DFT results

## alpha-Mg2C3, under biaxial strain of -2.4% in the (001) plane
LDA results
static permittivity: 10.2

## orthorhombic Rb4HI2Cl (space group No. 65)
MACE-MPA-0 (machine-learned potential) results
shear modulus (Hill average): 5.44 GPa
Young's modulus (Hill average): 14.04 GPa
highest zone-centre vibration of the computed cell: 696.0 cm⁻¹
Poisson's ratio (Hill average): 0.291
longitudinal speed of sound in a polycrystal: 2.454 km/s
transverse speed of sound in a polycrystal: 1.333 km/s

## Mo2CoB2 (space group Immm), +1% biaxial strain in the (001) plane, other dimensions held
PBEsol results
remark: without LO-TO splitting
top optical phonon: 618 cm-1

## tetragonal LaSi2NbO8 (space group No. 119), fixed YSi2NbO8 cell
DD-r2SCANH results
calculated smallest direct gap: 4.759 eV